HSE06+D3 run on Al₂S₂ClBr (#8) finished: lattice constant a = 14.12 Å, b-axis length = 3.672 Å, cell parameter along the c axis = 6.733 Å
r²SCAN+D3(BJ) run on K₂SCl₆ (#12) finished: computed energy gap = 2.18 eV
LDA run on zirconium(IV) molybdate (ZrMo₂O₈) (#164), As_Mo defect, dopant: As, 25% finished: total spin magnetic moment of the cell = 1 Bohr magnetons, maximum local spin moment = 0.564 Bohr magnetons
HSE06+D3(BJ) run on BiTe₂Br₄ (#2), Se_Te defect (site 2 of 2), 1/8 substitution (remark: doubtful: it includes the strain energy of another functional's geometry) finished: substitution energy = 0.08 eV
PBEsol run on IrAl₅ (#140), neutral Hᵢ defect, supercell size: 24 atoms, chemical potential limit: Ir-rich finished: formation energy E_f = 0.01 eV
r2SCAN run on vanadium(II) selenide (VSe) (#63) finished: lattice constant a = 3.843 Å, b-axis length = 6.373 Å, cell parameter along the c axis = 6.035 Å
PBEsol run on CaB₁₂Sn (#225), C_B defect, 1/48 substitution finished: computed E_LUMO − E_HOMO = 0.000 eV
r2SCAN run on BaYIn₂ (#123), neutral Y_In defect, 32-site supercell finished: average DOS within approximately ±0.4 eV of the Fermi level = 0.717 states/eV per atom
HSE06+D3(BJ) run on WMoS₂Te₂ (#11), Sc_Mo defect, 1/4 substitution finished: average DOS within approximately ±0.4 eV of the Fermi level = 0.195 states/eV per atom
PBEsol run on YRuGa₃ (#221), Zn_Ga defect (10-fold site), 1/18 substitution finished: average DOS within approximately ±0.4 eV of the Fermi level = 0.433 states/eV per atom
PBEsol run on Bi₂Sn₃As₆ (#8) finished: average DOS within approximately ±0.4 eV of the Fermi level = 0.296 states/eV per atom
HSE06 run on Ru₃CuAl₂ (#164), (11-20) face, 4.2 Å slab finished: average DOS within approximately ±0.2 eV of the Fermi level = 0.794 states/eV per atom